First-principles data

SnGe5Te6 (space group Pm, monoclinic), Al-for-Ge substitution (site 3 of 3), 1 out of 10 | HSE06 | theoretical gap between filled and empty levels 0.000 eV
LuVO4 (space group C2/c, monoclinic), In-for-vanadium substitution, 1 out of 4 | r2SCAN+D3(BJ)-ATM | theoretical gap between filled and empty levels 0.460 eV
epsilon-FeSi (space group P213, cubic), Ni-for-Si substitution, 1 out of 16 | sX-LDA (remark: doubtful: the moment doesn't fit the electron count, so bands are partly filled on this k-mesh) | theoretical gap between filled and empty levels 0.000 eV | net spin moment of the cell 49.5 μB | largest spin moment on one atom 3.497 μB
Ga4Al3AsSb6 (space group P1, triclinic), neutral Ga vacancy (site 3 of 4), 42 atoms per supercell | HSE06 (remark: doubtful: a hybrid seldom loses a moment, so this one has probably kept a false state from its start) | theoretical gap between filled and empty levels 0.000 eV | net spin moment of the cell 0.000 μB | largest spin moment on one atom 0.006 μB